Computed values

| formula | symmetry | case | method | remark | result |
|---|---|---|---|---|---|
| ZnNi<sub>5</sub> | #65 | - | optPBE-vdW | - | density of states within about 0.2 eV of the Fermi level 1.227 states/eV per atom; spin polarisation near the Fermi level -55.58 %; largest spin moment on one atom 0.400 μB |
| Pt<sub>3</sub>Al<sub>5</sub> | #65 | at the lattice parameters of Pt<sub>3</sub>Cu<sub>5</sub> | r2SCAN+SOC | - | density of states within about 0.2 eV of the Fermi level 0.211 states/eV per atom |
| C40 TaSi<sub>2</sub> | #181 | +2% [11-20] uniaxial strain | AM05 | - | density of states within about 0.2 eV of the Fermi level 0.356 states/eV per atom; energy relative to the unstrained cell 6.364 meV/atom; uniaxial stress, positive in tension 7.066 GPa |
| Co<sub>2</sub>Ni<sub>3</sub>Pd<sub>3</sub> | #10 | uniaxial strain ∥ [010]: +2%, transverse dimensions constant | DFT-PBEsol | - | density of states within about 0.2 eV of the Fermi level 1.200 states/eV per atom; spin polarisation near the Fermi level -71.80 %; largest spin moment on one atom 1.859 μB; energy relative to the unstrained cell 4.865 meV/atom; uniaxial stress, positive in tension 6.262 GPa |
| V2IrRh | Cmmm | +5.4% shear strain between [100] and [001] | v2-sregTM | - | density of states within about 0.2 eV of the Fermi level 0.647 states/eV per atom |
| ZrNi<sub>6</sub>Zn | #187 | at the lattice parameters of TiNi<sub>6</sub>Zn | rev-vdW-DF2 | - | density of states within about 0.2 eV of the Fermi level 1.057 states/eV per atom |
| VTiTaGe<sub>3</sub> | #44 | - | DFT-PBEsol | - | density of states within about 0.2 eV of the Fermi level 0.794 states/eV per atom |
| RhCo | #166 | - | vdW-DF-cx | - | density of states within about 0.2 eV of the Fermi level 1.595 states/eV per atom; mean Fermi velocity 3.507 10⁵ m/s; spin polarisation near the Fermi level -10.91 %; largest spin moment on one atom 1.636 μB |
| MoAg | #166 | - | mBEEF | - | density of states within about 0.2 eV of the Fermi level 0.716 states/eV per atom; mean Fermi velocity 6.334 10⁵ m/s; energy relative to the Pmma structure 20.99 meV/atom |
| Zr3SnN | Cmcm | - | DFT-HSE06 | - | density of states within about 0.2 eV of the Fermi level 0.349 states/eV per atom |
| Nb5W4Co | P4/mmm | +3% biaxial strain in the (100) plane, other dimensions held | GAM | not the ground state; doubtful | density of states within about 0.2 eV of the Fermi level 0.853 states/eV per atom |
| Cs<sub>4</sub>PtO<sub>4</sub> | #12 | - | DFT-PBEsol | - | density of states within about 0.2 eV of the Fermi level 1.235 states/eV per atom |
| Pd<sub>5</sub>AuBi<sub>4</sub> | #71 | shear strain of +2.25% between the [010] and [001] directions | DFT-r2SCAN | - | density of states within about 0.2 eV of the Fermi level 0.445 states/eV per atom; energy relative to the unstrained cell 0.494 meV/atom; shear stress 0.329 GPa |
| TaNbVN3 | P3m1 | +1% biaxial strain in the (0001) plane | rev-vdW-DF2 | - | density of states within about 0.2 eV of the Fermi level 0.146 states/eV per atom; energy relative to the unstrained cell 4.624 meV/atom; mean in-plane stress, positive in tension 7.136 GPa |
| SrCd<sub>2</sub>Pt | #63 | - | DFT-PBEsol | - | density of states within about 0.2 eV of the Fermi level 0.474 states/eV per atom; shear modulus (Hill average) 24.35 GPa; Young's modulus (Hill average) 64.14 GPa; Poisson's ratio (Hill average) 0.317; longitudinal speed of sound in a polycrystal 3.163 km/s; transverse speed of sound in a polycrystal 1.637 km/s |
| Ca<sub>2</sub>Cu<sub>3</sub>AlGa<sub>4</sub> | #115 | - | TM | - | density of states within about 0.2 eV of the Fermi level 0.417 states/eV per atom |
| MgY<sub>2</sub>Pd<sub>3</sub> | #123 | - | DFT-PBEsol | doubtful: the k-mesh, or the interpolation on it, may be too coarse | density of states within about 0.2 eV of the Fermi level 0.478 states/eV per atom |
| cubic Laves phase ZrCr<sub>2</sub> | - | +3% equibiaxial strain in (111), other strain components zero | DFT-r2SCAN | - | density of states within about 0.2 eV of the Fermi level 0.624 states/eV per atom; energy relative to the unstrained cell 32.60 meV/atom; mean in-plane stress, positive in tension 11.04 GPa |
| C40 VSi2 | P6222 | +1% biaxial strain in the (11-20) plane | WC | - | density of states within about 0.2 eV of the Fermi level 0.596 states/eV per atom |
| SrMg2Ag4 | I4/mmm | - | DFT-r2SCAN | doubtful | density of states within about 0.2 eV of the Fermi level 0.326 states/eV per atom |
| HgRhSi<sub>2</sub> | #129 | - | DFT (LDA) | - | density of states within about 0.2 eV of the Fermi level 0.295 states/eV per atom |
| W<sub>2</sub>MoO<sub>6</sub> | #162 | - | revTPSS | doubtful: the average over energy may be far from the value at the Fermi level itself, and can even change the other way | density of states within about 0.2 eV of the Fermi level 0.438 states/eV per atom |
| NbNi2 | Fd-3m | - | LDA+SOC | - | density of states within about 0.2 eV of the Fermi level 1.694 states/eV per atom |
| Fe<sub>3</sub>RhPt<sub>2</sub> | #156 | at the lattice parameters of Ru<sub>3</sub>RhPt<sub>2</sub> | DFT-r2SCAN | - | density of states within about 0.2 eV of the Fermi level 0.912 states/eV per atom; spin polarisation near the Fermi level -29.76 %; largest spin moment on one atom 3.173 μB |
| CoNi<sub>2</sub>Hg | #123 | - | DFT (LDA) | - | density of states within about 0.2 eV of the Fermi level 1.082 states/eV per atom; mean Fermi velocity 2.507 10⁵ m/s; spin polarisation near the Fermi level -65.21 %; largest spin moment on one atom 1.726 μB |
| Zr3Co2Cu3 | P-62m | -2.25% uniaxial strain along [0001] | DFT-HSE06 | - | density of states within about 0.2 eV of the Fermi level 0.489 states/eV per atom |
| YCo2Si2 | I4/mmm | - | OFR2 | - | density of states within about 0.2 eV of the Fermi level 0.523 states/eV per atom |
| TmMg<sub>3</sub> | #221 | - | DFT-HSE06 | doubtful: the run may have ended in a false, metastable or unconverged electronic or spin state | density of states within about 0.2 eV of the Fermi level 2.322 states/eV per atom; spin polarisation near the Fermi level -74.19 %; largest spin moment on one atom 1.592 μB |
| Sr2RuO4 | I4/mmm | at 15 GPa | rev-vdW-DF2 | - | density of states within about 0.2 eV of the Fermi level 0.436 states/eV per atom |
| La<sub>2</sub>Ir<sub>3</sub>CuGa<sub>4</sub> | #115 | - | optB88-vdW | - | density of states within about 0.2 eV of the Fermi level 0.716 states/eV per atom |
| Pt<sub>7</sub>Ag | #225 | - | DFT-r2SCAN | doubtful | density of states within about 0.2 eV of the Fermi level 1.231 states/eV per atom |
| Ba<sub>2</sub>CaRuSe<sub>6</sub> | #87 | +2.4% isotropic strain within the (001) plane | DFT (LDA) | - | density of states within about 0.2 eV of the Fermi level 0.802 states/eV per atom; spin polarisation near the Fermi level -29.77 %; largest spin moment on one atom 0.627 μB |